According to HISS, Ti5In2Sn(100) in #139 (thickness t = 6.2 Å) has a density of states within about 0.2 eV of the Fermi energy of 0.547 states/eV per atom. At the HSE level, NbAu4(101) in #87 (thickness t = 10.5 Å) shows a density of states within about 0.2 eV of the Fermi energy of 0.358 states/eV per atom. According to GGA-PBEsol, the (001) surface of Au5Cu6Zn in Immm (11.8 Å film) (remark: doubtful) has a density of states within about 0.2 eV of the Fermi energy of 0.347 states/eV per atom. At the vdW-DF3-opt2 level, a (10-10) slab of Mg3RhCu2In3 (approximately 13 Å thick, indexed in the ordered unit cell, with Ga on the outermost In sites) (remark: doubtful) shows a density of states within about 0.2 eV of the Fermi energy of 0.365 states/eV per atom. At the GGA-PBEsol level, the (110) surface of Nb5Mo in P4/mmm (9.2 Å film) shows a density of states within about 0.2 eV of the Fermi energy of 1.175 states/eV per atom. According to HSEsol, Co3Ni8(100) in #12 (thickness t = 7.5 Å) has a density of states within about 0.2 eV of the Fermi energy of 0.226 states/eV per atom, a spin polarization around the Fermi energy of 9.86 % and a highest spin moment of any atom of 2.180 μ_B. At the r²SCAN level, GeSi3C3Sn in #38 shows a density of states within about 0.2 eV of the Fermi energy of 0.081 states/eV per atom. According to MS1, Y5SiSe4(100) in #87 (thickness t = 13.6 Å) (remark: doubtful) has a density of states within about 0.2 eV of the Fermi energy of 0.470 states/eV per atom. According to r2SCAN+SOC, the (100) surface of SrLaSi4 in I-4m2 (8.7 Å film) has a density of states within about 0.2 eV of the Fermi energy of 0.445 states/eV per atom. At the GGA-PBEsol level, Hf2ZrTiN2(010) in #38 (thickness t = 11.2 Å) shows a density of states within about 0.2 eV of the Fermi energy of 0.775 states/eV per atom. At the HSE level, MgNi6Ge6(10-11) in #191 (thickness t = 11.4 Å) shows a density of states within about 0.2 eV of the Fermi energy of 0.292 states/eV per atom. According to BEEF-vdW, TiMoC2(10-10) in #166 (thickness t = 3.5 Å) has a density of states within about 0.2 eV of the Fermi energy of 0.639 states/eV per atom. At the PBEsol+SOC level, OsO2Cl2 in #139 shows a density of states within about 0.2 eV of the Fermi energy of 0.807 states/eV per atom and a highest spin moment of any atom of 0.024 μ_B. At the r²SCAN level, the (11-20) surface of PtPdNi2 in R-3m (6.6 Å film) shows a density of states within about 0.2 eV of the Fermi energy of 0.981 states/eV per atom, a spin polarization around the Fermi energy of -41.41 % and a highest spin moment of any atom of 1.126 μ_B. At the GGA-PBEsol level, Fe2Co3Pt4(001) in #12 (thickness t = 15.0 Å) shows a density of states within about 0.2 eV of the Fermi energy of 1.007 states/eV per atom, a spin polarization around the Fermi energy of -56.58 % and a highest spin moment of any atom of 2.924 μ_B. According to HSE, La3RuSn(010) in #11 (thickness t = 10.9 Å) has a density of states within about 0.2 eV of the Fermi energy of 0.623 states/eV per atom.